Crystal, Space group, Case, Theory, Result
Co-1212 (CoCu2YSr2O7), -, -, r²SCAN+U, dE_g/dP 0.6 meV/GPa; theoretical derivative of the band gap with respect to ln V -0.08 eV; theoretical volume deformation potential of the minimum direct band gap -1.98 eV; volume scaling exponent of the magnetic moment 0.10; incompressibility K 126 GPa
FeRh5In4, P4/mmm, -, r2SCAN, modulus of elasticity in shear 68.3 GPa; elastic modulus 182 GPa; transverse contraction ratio 0.33; density 10.8 g cm⁻³; incompressibility K 179 GPa; A_U 1.0
BiAlB2O6, C2, -, r2SCAN, conduction-band effective mass 0.87 mₑ
C8H12MnN10O2, Cc, -, r²SCAN+rVV10, ΔH_f -0.20 eV/atom
Nb7O13, P-1, -, r2SCAN, Nb 4d orbital occupancy per atom 3.0; band center ε_4d − E_F of occupied Nb states -4.92 eV; O 2p orbital occupancy per atom 4.9; band center ε_2p − E_F of occupied O states -6.01 eV
CaBr2·2H2O, C2/m, -, r²SCAN+rVV10, principal EFG component V_zz at the Br site 4.86 ×10²¹ V/m²; Br quadrupolar asymmetry parameter η_Q 0.49; unsigned quadrupole coupling constant (QCC) of Br 36.3 MHz; highest nuclear quadrupole resonance frequency of bromine 18.8 MHz
Ga2AgRhSc4, R-3m, -, r2SCAN, modulus of elasticity in shear 35.5 GPa; elastic modulus 95.3 GPa; transverse contraction ratio 0.34; density 5.94 g cm⁻³; incompressibility K 100 GPa; A_U 1.9
ZnAgSr, P-6m2, -, r2SCAN, reflectivity for light of wavelength 450 nm 72 %; reflectivity for light of wavelength 550 nm 66 %; reflectivity for light of wavelength 633 nm 63 %; reflectivity for light of wavelength 650 nm 62 %
ordered Mg0.5Cd0.5Se, Cm, -, r²SCAN+rVV10, "b-axis hole mass m_h,b 0.49 mₑ; effective mass of holes at 21° to the ab-plane normal 1.2 mₑ; hole effective mass at 4° from [10−1] 2.7 mₑ"
Tl3CeY2Te6, C2/m, -, r²SCAN+rVV10, energy above the convex hull 2 meV per atom; cohesive energy 4.17 eV/atom; density 6.72 g cm⁻³; spin-orbit-corrected formation energy per atom -1.202 eV/atom
MgAg5S4, Immm, -, r2SCAN, volume per atom 19.3 Å^3/atom
Ag3AsS4, I-42m, -, r²SCAN shifted to the HSE06 gap, long-wavelength index of refraction 2.70; ε_∞ 7.28; n at 589 nm 3.15; birefringence in the long-wavelength limit 0.032; birefringence at 589 nm 0.095; direct absorption edge (α = 1 μm⁻¹) 1.54 eV
Sr2Ag3Au, Cm, -, r2SCAN, density of states at the Fermi level 0.33 per eV per atom
Y2H4Se, R-3m, -, r²SCAN with spin–orbit coupling, electronic band gap at the r2SCAN+SOC level 1.55 eV
Al3Rh2Y, P6/mmm, -, r2SCAN, Y 4d projected DOS at the Fermi level (states/eV per Y atom) 0.88; Rh 4d projected DOS at the Fermi level (states/eV per Rh atom) 0.42; Al 3p projected DOS at the Fermi level (states/eV per Al atom) 0.46
RuO2, Pa-3, -, r2SCAN, mean Ru Bader volume 10.4 Å^3; mean O Bader volume 9.1 Å^3
V12IrGe3, Pmmm, -, r2SCAN, unscreened Drude plasma energy 2.34 eV; lowest bare plasma energy over all polarisations 2.15 eV; energy of the lowest plasmon mode 20.60 eV; plasmonic figure of merit −ε′/ε″ at 633 nm 0.14; solar absorptivity of the opaque material 35 %; T_vis of a 10 nm film 14 %
Ba2Au5Ge, Imm2, -, r2SCAN, absorption cross section per unit volume of a small sphere in water from 400 to 700 nm 22 μm²/μm³; absorption cross section per unit volume of a small sphere in water from 700 to 1350 nm 7.3 μm²/μm³
BaGe5, Imma, -, r2SCAN, interband ε_2 at 0.5 eV 21; interband ε_2 at 0.75 eV 22; interband ε_2 at 1 eV 16; interband ε_2 at 1.25 eV 14; interband ε_2 at 1.5 eV 22; interband ε_2 at 2 eV 24
MoSrO4, C2/m, -, r²SCAN with spin–orbit coupling, valence-band spin splitting 0.00 meV; valence-band spin-splitting constant 0.00 eV Å; conduction-band spin splitting Δ_c 0.00 meV; conduction-band spin-splitting coefficient α 0.00 eV Å
Zn2RhBa, R-3m, -, r2SCAN, volume per atom 23.5 Å^3/atom
wurtz-stannite SnCdCu2S4, -, 119Sn Mössbauer spectrum, r2SCAN, δ(Sn) relative to CaSnO3 or SnO2 1.61 mm/s; quadrupole splitting ΔE_Q of Sn -0.08 mm/s; principal EFG component V_zz at the Sn site 0.91 ×10²¹ V/m²; Sn quadrupolar asymmetry parameter η_Q 0.33
RuMnYP2, I-4m2, -, r²SCAN with spin–orbit coupling, magnetocrystalline anisotropy coefficient 0.39 MJ/m³; MCA energy 0.19 meV per magnetic atom
Y2Ir4ZnSi3, P-4m2, -, r2SCAN, unscreened Drude plasma energy 3.90 eV; lowest bare plasma energy over all polarisations 3.15 eV; energy of the lowest plasmon mode 19.16 eV; solar absorptivity of the opaque material 45 %; T_vis of a 10 nm film 22 %; hyperbolic window width 0.00 eV